According to HSE06+D3, HfTeHBr [Cm] has a cell volume per atom of 20.7 Å^3/atom.
According to PET-OMat-S (machine-learned potential), Ag2HgSiSeTe3 [Cm] has a cell volume per atom of 31.0 Å^3/atom.
According to MACE-MPA-0 (machine-learned potential), ordered MgS0.6Se0.4 [Cm] has a cell volume per atom of 24.8 Å^3/atom.
At the DFT-PBEsol level, half-Heusler TiCoSb (ε_biax = -0.75% in the (001) plane) shows a cell volume per atom of 16.2 Å^3/atom.
According to DFT-r2SCAN, CrCu3 [Fm-3m] (remark: not the ground state) has a cell volume per atom of 12.5 Å^3/atom.
At the DFT-PBEsol level, BeCdGe2As4 [I-42m] shows a cell volume per atom of 22.1 Å^3/atom.
According to rMS-RPBEl, Hf6PtAl2 [P-62m] (-3% biaxial strain in the (11-20) plane) has a cell volume per atom of 19.3 Å^3/atom.
According to DFT-PBEsol, MgTi3N [Pm-3m] has a cell volume per atom of 14.3 Å^3/atom.